formula, space group, system, theory, remark, result
bare Ru(0001), -, "HfI4 adsorbed on a full inhibitor layer of butylphosphonic acid (bound by BuPO3H2 → PC4H10O3* + ½ H2; 5.7 per nm²), less one molecule per cell,, 1.57 nm² cell", rev-vdW-DF2//r2SCAN+rVV10, not checked against measurements; the reference layer relaxed to a lower form, "adsorption energy of the intact molecule, negative when bound -0.46 eV"
"EtOH adsorbed on bare Si(100), with buckled dimers (p(2×2))", -, "coverage 0.85 per nm², intact", RPA@PBEsol//r2SCAN+rVV10, the same calculation in CCSD(T)-corrected RPA+rSE missed its lab check, E_ad (negative values indicate attraction to the surface) -1.11 eV
reaction of Si(CH3)(OSiH3)3 with S(O)2(OH)(OOH) in water to give Si(OCH3)(OSiH3)3 and H2SO4, -, "undissociated molecules at 1 mol/L in pure water, no explicit solvent", ωB97M-V/SMD//B3LYP-D4, checked against only a few measurements, reaction Gibbs energy Δ_rG at 25 °C -344.8 kJ mol⁻¹; reaction electronic energy -353.2 kJ mol⁻¹
Ta, Im-3m, "hop of a host Ta atom into an adjacent Ta vacancy, 2.86 Å jump with fractional vector 0.5, 0.5, 0.5", LAK + a wind-force scattering model, the same calculation in r2SCAN missed its lab check; its sign is often wrong in transition metals, "K (= Z*_w·ρ, j ∥ jump direction, negative along the electron flow) 67 μΩ·cm"
the second intermediate in the aqueous cleavage of the Si-N bond of Si(NH2)3-NHSiH3 (a cluster model of silicon nitride) by water (helped by ethylenediamine), -, "3 further explicit waters, etchant at 1 mol/L, associative path; at this point: adduct", B3LYP-D4/C-PCM, -, distance between the central Si and the leaving N 1.772 Å; Si-O bond length (entering group) 1.846 Å; angle between the newly formed bond and the leaving-group bond 90 °
a single Ag adatom on Cu(100) under 1.5% of biaxial tension, -, -, transition-state theory on RPBE with r2SCAN+rVV10's prefactor, "not checked against measurements; the prefactor is assumed, and may be tenfold off", Γ_ex per path for adatom exchange with a surface atom at 25 °C 0.039 s⁻¹; Γ_ex per path for adatom exchange with a surface atom at 100 °C 23 s⁻¹; Γ_ex per path for adatom exchange with a surface atom at 250 °C 33000 s⁻¹; Γ_ex per path for adatom exchange with a surface atom at 400 °C 1.9e+06 s⁻¹
B2 AgSc, Pm-3m, r2SCAN structure, r2SCAN + Boltzmann transport with a constant mean free path, this method missed its lab check, low-field ordinary Hall constant at 295 K (positive if hole-like) 0.524 ×10⁻¹⁰ m³/C
GaN, -, "Ga vacancy defect complexed with H at an interstitial site, charge -1, C1 but nearly Cs symmetry, local vibrational mode: the highest of 4, mainly a stretch of N-H", DFT-r2SCAN, -, harmonic wavenumber ν̃ 3278 cm^-1; wavenumber ν̃ in the harmonic approximation for ²H on the defect's H site 2395 cm^-1; harmonic LVM frequency for ¹⁵N instead of ¹⁴N at one nitrogen located 1.03 Å from the defect hydrogen 3271 cm^-1